Calculations on Al(CH$_3$)$_2$ adsorbed on the Ru(10$\bar{1}$1) surface with r2SCAN+rVV10//rev-vdW-DF2 (remark: the same calculation in rev-vdW-DF2 missed its lab check; some starts fell apart, so it may be short-lived) yield a formation energy (against Al(s), CH4(g) and H2(g)) of -0.89 eV.